* second intermediate in the aqueous cleavage of the B-N bond of B(NH2)(OH)-NHB(NH2)2 (a cluster model of boron nitride) by water, 3 further explicit waters, in pure water, associative path; at this point: adduct: B3LYP-D4/C-PCM distance between the central B and the leaving N 1.501 Å
* the product complex of the gas-phase ligand exchange Nb((CH3)3CN)(N(CH3)2)3 + BCl3 → Nb((CH3)3CN)(N(CH3)2)2Cl + BCl2N(CH3)2, singlet: ωB97X-D3(BJ) B-N internuclear distance for the bond formed in going from reactants to products 1.57 Å, MBO of the B–N bond that forms in the reaction 0.83
* first transition state in the aqueous cleavage of the B-N bond of B(NH2)2-NHB(NH2)2 (a cluster model of boron nitride) by HF with H3O⁺, 3 further explicit waters, etchant at 1 mol/L, its parts already together, associative path; at this point: B-F forms: B3LYP-D4/C-PCM distance between the central B and the leaving N 1.456 Å, magnitude of the imaginary vibrational frequency 223 cm^-1, d(B–F) of the forming bond 1.980 Å, angle between the forming bond and the leaving-group bond 101 degrees
* the second intermediate in the aqueous cleavage of the B-N bond of B(OH)2-NHBH2 (a cluster model of boron nitride) by water, 3 further explicit waters, in pure water, associative path; at this point: adduct: B3LYP-D4/C-PCM distance between the central B and the leaving N 1.750 Å